Simulation summary

[GGA-PBEsol] ordered Mg0.5Zn0.5O (space group P3m1, #156), +2% biaxial strain in the (0001) plane: theoretical VBM–CBM gap = 1.57 eV [measured: Mg0.5Zn0.5O (alloy): band gap = 4.5 eV (film)]
[LDA] Al4PAs2Sb (space group Pm, #6), +2.4% uniaxial strain along [001]: effective mass of electrons = 0.25 m_e
[EAM (force field)] Fe3Pt2Co3 (space group P-4m2, #115), -1% biaxial strain in the (001) plane: mean atomic volume = 11.8 Å^3/atom
[RPBE] HfMoN2 (space group P-6m2, #187), +0.5% biaxial strain in the (11-20) plane: density of states within about 0.2 eV of the Fermi energy = 0.644 states/eV per atom, E_strain = 0.811 meV per atom, direction-averaged in-plane stress σ_ip (positive for tension) = 2.360 GPa
[r²SCAN] Ba2TiPbO6 (space group Amm2, #38), +1.5% biaxial strain in the (001) plane: theoretical E_g (direct) = 1.355 eV
[MACE-MPA-0 (machine-learned potential)] LiAlSn2O6 (space group R3, #146): formation energy from the elements = -2.14 eV/atom
[PET-OMAD-S (machine-learned potential)] GeSe, free-standing 2D crystal, +3% biaxial strain in its plane: lowest optical phonon frequency at Γ (imaginary shown as negative) = 73.83 cm-1
[GGA-PBEsol] Ca2NiWO6 (space group Fm-3m, #225), on the lattice of Sr2NiWO6: average nearest-neighbor distance = 2.100 Å, mean Ca-site bond distance (CN = 12) = 2.774 Å